Computed values

Mo3Sb2V3 (space group R32); r2SCAN; V/N 16 Å³/atom
wurtz-stannite AgCd2GaS4, strontium substituting for silver, in the growth environment that most promotes this defect; r2SCAN with HSE06 band edges (remark: further charges may be stable); formation energy E_f of the defect with charge +1 for a Fermi level at the top of the valence band -0.20 eV; formation energy E_f of the defect with charge 0 for a Fermi level at the top of the valence band 1.99 eV
Ge2Sb2TaTi(100) surface (space group P4mm), terminated by TiGeSb over TaGeSb; r2SCAN; WF 4.2 eV
As4BeGe2Zn (space group I-4), aluminum substituting for zinc; HSE06; E(+/0) - E_VBM 1.28 eV; E_CBM - E(+/0) 0.02 eV
Ir2Zr(331) surface (space group Fd-3m), terminated by Ir over Zr; r2SCAN; WF 4.2 eV
Cu0.875Zn0.125WO4 (space group P2/c), disordered solid solution; r2SCAN (remark: The cell didn't keep the structure that is given, since it was strained by 7%, so its values are those of a distorted form); V/N 11 Å³/atom
Ca3Pd2(10-11) surface (space group R-3), terminated by Pd over Ca; r2SCAN; WF 2.9 eV
AlLa2Pd3Si4(001) surface (space group P-4m2), terminated by La over Si; r2SCAN; WF 2.4 eV
AsO4Rh(110) surface (space group I41md), terminated by 2 O over RhAs, from the bulk band edges; HSE06; IP 7.5 eV
4H-silicon carbide (space group P63mc), interstitial titanium atom; r2SCAN with HSE06 band edges; E(4+/3+) - E_VBM 0.45 eV; E_CBM - E(4+/3+) 2.69 eV; E(3+/2+) - E_VBM 0.85 eV; E_CBM - E(3+/2+) 2.29 eV; E(2+/+) - E_VBM 1.97 eV; E_CBM - E(2+/+) 1.18 eV
stibiocolumbite (NbO4Sb), tin substituting for antimony; r2SCAN with HSE06 band edges (remark: further charges may be stable); ZPL of the conduction-band-to-defect transition (initial charge state 0) 2.35 eV; reorganization energy for electron capture by the q = 0 defect 1.00 eV; average phonon energy ⟨ħω⟩ for electron trapping at a defect of charge 0 56 meV; S (Huang–Rhys, lower bound) for e⁻ capture at q = 0 17.8; classical electron capture barrier ΔE_b (initial charge 0) 0.45 eV; peak photon energy emitted if electron capture by the 0 charge state is radiative 1.35 eV
LaSe6Y3(100) surface (space group P21/m), terminated by Se over Y, from the bulk band edges; HSE06; IP 5.3 eV